MgGa2Ge in P4/mmm by DFT-r2SCAN -> field gradient Vzz (Mg) 0.37 ×10²¹ V/m², field gradient's asymmetry (Mg) 0.00, quadrupole coupling size (Mg) 1.79 MHz, highest NQR line (Mg) 0.537 MHz, field gradient Vzz (Ga) -1.93 ×10²¹ V/m², field gradient's asymmetry (Ga) 0.43
Bi2F2OS in Pmc21 by r2SCAN+rVV10 -> mean Bader basin volume (Bi) 19.1 Å³, mean Bader basin volume (O) 12.7 Å³, mean Bader basin volume (S) 24.0 Å³, mean Bader basin volume (F) 13.8 Å³